Computed values

## Al$_{2}$O$_{3}$/Si(001), Si dangling bond (backed by two Si and one O) with added F (charge 0; 0.2 Å into the Si from the interface; nearest its centre are F at 0.8 Å, Si at 0.8 Å and O at 2.0 Å) in a stack
PBEsol on HSE06 geometries results
remark: atoms' shifts narrowly missed their lab check; one small model of the interface
initial-state Si 2p binding energy shift due to the defect, for a single atom 0.8 Å from the defect centre: 0.77 eV
initial-state O 1s binding energy shift due to the defect, for a single atom 2.0 Å from the defect centre: 0.19 eV
initial-state Si 2p binding energy shift due to the defect, for a single atom 2.6 Å from the defect centre: -0.03 eV
initial-state Si 2p binding energy shift due to the defect, for a single atom 2.7 Å from the defect centre: 0.03 eV
initial-state O 1s binding energy shift due to the defect, for a single atom 3.0 Å from the defect centre: 0.04 eV
initial-state O 1s binding energy shift due to the defect, for a single atom 3.2 Å from the defect centre: 0.02 eV

## SiO2 on Si0.75Ge0.25(001) strained to Si, interstitial H (charge -1; 4.5 Å into the amorphous SiO2 from the interface; nearest its centre are H at 0.0 Å, Si at 1.5 Å and O at 2.3 Å) in a stack
PBEsol on HSE06 geometries results
remark: atoms' shifts narrowly missed their lab check; one small model of the interface; the alloy is an ordered stand-in
initial-state Si 2p binding energy shift due to the defect, for a single atom 3.7 Å from the defect centre: -0.39 eV
initial-state Si 2p binding energy shift due to the defect, for a single atom 3.8 Å from the defect centre: -0.52 eV

## SiO2 on 4H-SiC(11-20), Si on C's site (charge +2; 2.6 Å into the 4H-SiC from the interface; nearest its centre are Si at 0.0 Å, C at 1.9 Å and C at 1.9 Å) in a stack
PBEsol on HSE06 geometries results
remark: atoms' shifts narrowly missed their lab check; one small model of the interface; includes a wider rearrangement of the stack; atoms move off their sites
initial-state Si 2p binding energy shift due to the defect, for a single atom 3.3 Å from the defect centre: 0.96 eV
defect-induced C 1s BE shift without final-state effects (one atom 3.3 Å from the defect center, lower signed value of the 2 site types there): 0.35 eV
initial-state contribution to the defect-induced C 1s binding-energy shift ΔE$_{B}$ of an individual atom 3.3 Å from the defect center (algebraically higher of 2 distinct shifts at that distance): 0.44 eV

## orthorhombic-phase (100) Hf$_{0.5}$Zr$_{0.5}$O$_{2}$ on top of a-SiO$_{2}$, O vacancy (charge 0; 3.0 Å into the amorphous SiO2 from the interface; nearest its centre are Si at 1.4 Å, Si at 1.4 Å and O at 2.3 Å) in a stack
PBEsol on HSE06 geometries results
remark: atoms' shifts narrowly missed their lab check; one small model of the interface; the alloy is an ordered stand-in
defect-induced Si 2p BE shift without final-state effects (mean of 2 atoms 1.4 Å from the defect center): -0.19 eV
initial-state O 1s binding energy shift due to the defect, for a single atom 2.3 Å from the defect centre: 0.11 eV
initial-state O 1s binding energy shift due to the defect, for a single atom 2.4 Å from the defect centre: -0.08 eV
initial-state O 1s binding energy shift due to the defect, for a single atom 2.5 Å from the defect centre: -0.07 eV
defect-induced O 1s BE shift without final-state effects (one atom 2.6 Å from the defect center, lower signed value of the 2 site types there): -0.06 eV
initial-state contribution to the defect-induced O 1s binding-energy shift ΔE$_{B}$ of an individual atom 2.6 Å from the defect center (algebraically higher of 2 distinct shifts at that distance): 0.01 eV